When an Al atom (bonded to 5 O at 1.78 to 1.96 Å; 3.5 Å from the defect's centre; 2.3 Å into the amorphous Al2O3 from the interface) at interstitial H (charge +1; 1.8 Å into the amorphous Al2O3 from the interface) in a stack of amorphous ZrO₂ film on amorphous Al₂O₃ is calculated with PBEsol ΔSCF on HSE06 geometries (remark: atoms' shifts narrowly missed their lab check; one small model of the interface; the frozen core made Al's shifts 12% off in test molecules), the E_B(Al 2p, with defect) − E_B(Al 2p, same atom without defect) is 0.28 eV, the Al 2p ΔBE, initial-state part (with defect minus without, same atom) is 0.28 eV and the final-state (screening) contribution to the Al 2p binding energy shift relative to the same atom in the defect-free structure is 0.00 eV.
When the Be-Al pair (Be(B)–Al(B)) in h-BN (at the measured lattice, charge -1, atom: Al with 4 N at 1.75 to 2.01 Å, part of the defect) is calculated with r2SCAN ΔSCF (remark: such values missed their lab check, which had only other elements), the Al 2p BE shift referenced to the aluminum-on-boron defect with charge 0 is -0.66 eV, the initial-state contribution to the Al 2p core-level shift relative to substitutional Al on the B site in charge state 0 is -0.62 eV and the final-state component of the Al 2p CLS (vs. Al_B with q = 0) is -0.04 eV.